Computed values

Q: What does B3LYP-D4/C-PCM give for the first intermediate of Zr-O bond rupture in Zr(OH)3-OZr(OH)3 (cluster representation of ZrO2) by HF and H3O⁺ in water (3 further explicit waters, etchant at 1 mol/L, its parts already together, a path on which the metal first binds the new group; at this point: with the bond whole and a new group other than water on the metal)?
A: The r(Zr–O_leaving) is 1.979 angstrom, the length of the new Zr-F bond is 2.004 angstrom and the new bond–leaving group bond angle is 103 degrees.

Q: What does B3LYP-D4/C-PCM give for the first-order saddle point for water cleavage of the Zr-O bond of Zr(OH)3-OZr(OH)3 (a cluster model of ZrO2) in the aqueous phase (2 further explicit waters, in pure water, hydrolysis; at this point: Zr-O breaks)?
A: The r(Zr–O_leaving) is 3.420 angstrom and the imaginary-mode frequency ν_i (magnitude) is 71 cm⁻¹.